Simulation summary

Cu3PSe4 [P-43m] by DFT (LDA) => enthalpy of formation -0.12 eV/atom
intermetallic BaMgAu2Sn [#119] by OFR2 => enthalpy of formation -0.64 eV/atom
intermetallic Ti4TaNbMo6 [#8] by SOGGA => enthalpy of formation -0.12 eV/atom
Cd4 S3 Se1 Te2 Zn2 [#5] by DFT (r2SCAN) => enthalpy of formation -0.71 eV/atom
intermetallic TiIrCo2 [#123] by DFT (r2SCAN) => enthalpy of formation -0.34 eV/atom
ZrIn2Ga [P4/mmm] by BEEF-vdW (remark: doubtful: it includes the strain energy of another functional's geometry) => enthalpy of formation -0.21 eV/atom
scandium indium bismuth oxide (ScIn3Bi2O4) [#38] by hybrid DFT (HSE06) => enthalpy of formation -1.27 eV/atom
lanthanum nitride (LaN) [#194] by DFT (r2SCAN) => enthalpy of formation -1.34 eV/atom [experiment: LaN (Fm-3m): formation enthalpy -72 kcal/mol (298 K)]
Bi1 Mg2 Rb2 Sb1 [#99] by PET-OMat-S (machine-learned potential) => enthalpy of formation -0.51 eV/atom
KLiSO4 [F-43m] by PBEsol+D3(BJ) => enthalpy of formation -1.96 eV/atom
C1 Ca2 Os2 Si2 [#12] by PET-OMat-S (machine-learned potential) => enthalpy of formation -0.50 eV/atom
Al3 As2 Bi2 Ga1 [#8] by PBEsol+D3(BJ) => enthalpy of formation -0.01 eV/atom
As1 Ga4 P1 Sb2 [#156] by DFT (r2SCAN) => enthalpy of formation -0.28 eV/atom
vanadium gallium oxide (V3GaO6) [#146] by DFT-PBEsol => enthalpy of formation -2.17 eV/atom
cadmium mercury telluride (CdHgTe2) [#26] by PET-OMat-S (machine-learned potential) => enthalpy of formation -0.30 eV/atom
CaTaVO6 [Cm] by DFT (r2SCAN) => enthalpy of formation -3.04 eV/atom
Ba3Sr5Sn16 [Pm] by vdW-DF-C09 (remark: doubtful: it includes the strain energy of another functional's geometry) => enthalpy of formation -0.63 eV/atom
Al3 B1 N2 P2 [#115] by DFT (r2SCAN) => enthalpy of formation -0.91 eV/atom
Bi2 S3 Sn2 Te2 [#8] by DFT-PBEsol => enthalpy of formation -0.28 eV/atom
strontium yttrium silver telluride (SrYAgTe3) [#63] by PET-OMAD-S+D3(BJ) (machine-learned potential) => enthalpy of formation -1.22 eV/atom
intermetallic La3In2Ga [#164] by hybrid DFT (HSE06) => enthalpy of formation -0.62 eV/atom
Pt2 S3 Se1 [#164] by r2SCAN+D3(BJ) => enthalpy of formation -0.50 eV/atom
Mg2CdHgSSe3 [Amm2] by DFT-PBEsol => enthalpy of formation -0.82 eV/atom
intermetallic ZnSn [#221] by r2SCAN+SOC => enthalpy of formation 0.30 eV/atom